Compound  Space group  Case  Theory  Remark  Result
tetragonal In12SnBi3 intermetallic  P4/mmm  neutral In vacancy (site 5 of 5), 32-atom cell, μi = μi(pure element)  r2SCAN meta-GGA  doubtful: it includes the strain energy of another functional's geometry  defect formation energy -0.1 eV
tetragonal CoAgCu4 intermetallic  P4mm  -  HSE06 hybrid DFT  doubtful: it includes the strain energy of another functional's geometry  energy of formation 0.1 eV/atom
Ta3W2Mo intermetallic  -  film, in (100) orientation,, ~8 Å thick, indexed on the ordered crystal's axes, outermost W replaced by Nb  HSE06 hybrid DFT  -  work function 3.6 eV
tetragonal Pt  I4/mmm  Y on a lattice site, sublattice concentration 1/36  r2SCAN+SOC  doubtful: it includes the strain energy of another functional's geometry  substitution energy -3.5 eV
HgP2  Pna21  (100) surface, 4.9 Å film  r2SCAN meta-GGA  -  ionization energy 5.0 eV
Zn3Al  P4/mmm  Ni substituting for Zn (next to 4 Al and 8 Zn), 1 in 24  r2SCAN meta-GGA  doubtful  substitution energy -0.9 eV
cubic magnesium silver phosphide (MgAgP)  F-43m  (110)-oriented surface, 8.6 Å slab  HSE06 hybrid DFT  -  mean distance to the nearest neighbour 2.578 Å; distance between the film's outermost nuclei 6.549 Å; shortest distance between two atoms 2.545 Å
tetragonal HfAu5Zn4 intermetallic  P4/mmm  (110)-oriented surface, 8.8 Å slab  HSE12  doubtful: it includes the strain energy of another functional's geometry  surface energy 1.1 J/m2